Computed values

According to HSE06 hybrid DFT, the point defect Se_O in bixbyite In2O3 (No. 206) (zero net charge) has a dNN(Se–In) of 2.41 Å, a Se–In stretching force constant for the nearest In atom of 12.2 eV/Å², a distance between Se and its 2nd closest neighboring In atom of 2.48 Å, a bond-stretching force constant between selenium and its 2nd closest indium atom of 9.2 eV/Å², a Se–In distance (3rd nearest In atom) of 2.50 Å and a Se–In bond-stretching force constant k (3rd closest In atom) of 8.7 eV/Å².